First-principles data

B1 Ga1 P2 (11-20) (No. 156), slab thickness = 7.0 Å | PBE+D3(BJ) | electron affinity: 4.27 eV
BiSbSe3 (R3m), sheet, 2 layers | PBE+D3(BJ) (remark: doubtful) | electron affinity: 5.05 eV